First-principles data

CaLaAg3 (Cmcm)
functional: DFT-r2SCAN
shear modulus G: 15 GPa
Young's modulus: 41 GPa